DFT results

Q: What does r²SCAN+U give for SrMnF₆ (space group R3̄m) (remark: has imaginary modes)?
A: The most imaginary phonon frequency is -45 cm-1, the highest phonon frequency is 711 cm-1 and the highest longitudinal phonon frequency at gamma is 698 cm-1.

Q: What does r²SCAN+rVV10 give for 1T-niobium disulfide (remark: has imaginary modes)?
A: The most imaginary phonon frequency is -30 cm-1 and the highest phonon frequency is 414 cm-1.

Q: What does DFT (r2SCAN) give for ScGaF₆ (space group Fm3̄m) (remark: has imaginary modes)?
A: The most imaginary phonon frequency is -42 cm-1, the highest phonon frequency is 694 cm-1 and the highest longitudinal phonon frequency at gamma is 684 cm-1.

Q: What does DFT (r2SCAN) give for Ir7Si (space group Fm-3m) (remark: has imaginary modes)?
A: The most imaginary phonon frequency is -61 cm-1 and the highest phonon frequency is 236 cm-1.

Q: What does r²SCAN+U give for SrYCoO₄ (space group Aem2) (remark: has imaginary modes)?
A: The most imaginary phonon frequency is -29 cm-1, the highest phonon frequency is 800 cm-1 and the highest longitudinal phonon frequency at gamma is 795 cm-1.

Q: What does r²SCAN+rVV10 give for hafnium trisulfide (space group Cmcm) (remark: has imaginary modes)?
A: The most imaginary phonon frequency is -18 cm-1 and the highest phonon frequency is 539 cm-1.

Task: estimate the r²SCAN+U result for BaMnV₂O₈ (space group C2/m) (remark: has imaginary modes).
Answer: most imaginary phonon frequency -36 cm-1, highest phonon frequency 983 cm-1 and highest longitudinal phonon frequency at gamma 963 cm-1

Q: What does DFT (r2SCAN) give for ordered Ba₀.₈Ca₀.₂TiO₃ (space group P4/mmm) (remark: has imaginary modes)?
A: The most imaginary phonon frequency is -197 cm-1, the highest phonon frequency is 872 cm-1 and the highest longitudinal phonon frequency at gamma is 872 cm-1.

Task: estimate the DFT (r2SCAN) result for Ag₄ZnF₇ (space group C2/m) (remark: has imaginary modes).
Answer: most imaginary phonon frequency -83 cm-1

Task: estimate the DFT (r2SCAN) result for Li₃Nb₄O₁₂ (space group P1) (remark: has imaginary modes).
Answer: most imaginary phonon frequency -18 cm-1

Task: estimate the r²SCAN+rVV10 result for BaY2O2 (space group I4/mmm) (remark: has imaginary modes).
Answer: most imaginary phonon frequency -25 cm-1

Task: estimate the DFT (r2SCAN) result for Y2GeMoO8 (space group I-4) (remark: has imaginary modes).
Answer: most imaginary phonon frequency -44 cm-1, highest phonon frequency 885 cm-1 and highest longitudinal phonon frequency at gamma 885 cm-1

Q: What does r²SCAN+rVV10 give for BaSrGeS4 (space group P21/m) (remark: has imaginary modes)?
A: The most imaginary phonon frequency is -29 cm-1, the highest phonon frequency is 439 cm-1 and the highest longitudinal phonon frequency at gamma is 439 cm-1.

Task: estimate the DFT (r2SCAN) result for BaSn₂F₆ (space group C2/c) (remark: has imaginary modes).
Answer: most imaginary phonon frequency -21 cm-1, highest phonon frequency 502 cm-1 and highest longitudinal phonon frequency at gamma 495 cm-1

Task: estimate the DFT (r2SCAN) result for Ca₅P₃F (space group P6₃/mcm) (remark: has imaginary modes).
Answer: most imaginary phonon frequency -40 cm-1, highest phonon frequency 370 cm-1 and highest longitudinal phonon frequency at gamma 370 cm-1

Task: estimate the DFT (r2SCAN) result for AgZn2F6 (space group P42/mnm) (remark: has imaginary modes).
Answer: most imaginary phonon frequency -87 cm-1 and highest phonon frequency 515 cm-1

Task: estimate the r²SCAN+U result for TiVF₆ (space group Fm3̄m) (remark: has imaginary modes).
Answer: most imaginary phonon frequency -32 cm-1, highest phonon frequency 636 cm-1 and highest longitudinal phonon frequency at gamma 636 cm-1

Q: What does DFT (r2SCAN) give for CaIrBO₅ (space group P1̄) (remark: has imaginary modes)?
A: The most imaginary phonon frequency is -42 cm-1.

Task: estimate the DFT (r2SCAN) result for cubic CsMgPO₄·6H₂O (remark: has imaginary modes).
Answer: most imaginary phonon frequency -67 cm-1 and highest phonon frequency 3396 cm-1

Task: estimate the DFT (r2SCAN) result for La₂GeNbN₅ (space group Cmc2₁) (remark: has imaginary modes).
Answer: most imaginary phonon frequency -73 cm-1, highest phonon frequency 829 cm-1 and highest longitudinal phonon frequency at gamma 828 cm-1

Task: estimate the r²SCAN+rVV10 result for Bi₃SbS₆ (space group Cmc2₁) (remark: has imaginary modes).
Answer: most imaginary phonon frequency -41 cm-1, highest phonon frequency 330 cm-1 and highest longitudinal phonon frequency at gamma 328 cm-1

Task: estimate the r²SCAN+rVV10 result for cubic perovskite cesium europium chloride (remark: has imaginary modes).
Answer: most imaginary phonon frequency -47 cm-1, highest phonon frequency 277 cm-1 and highest longitudinal phonon frequency at gamma 276 cm-1

Q: What does DFT (r2SCAN) give for CaAgPO₄ (space group Cmcm) (remark: has imaginary modes)?
A: The most imaginary phonon frequency is -23 cm-1, the highest phonon frequency is 1116 cm-1 and the highest longitudinal phonon frequency at gamma is 1116 cm-1.

Q: What does DFT (r2SCAN) give for KY(SeO₄)₂ (space group C2/m) (remark: has imaginary modes)?
A: The most imaginary phonon frequency is -29 cm-1, the highest phonon frequency is 980 cm-1 and the highest longitudinal phonon frequency at gamma is 979 cm-1.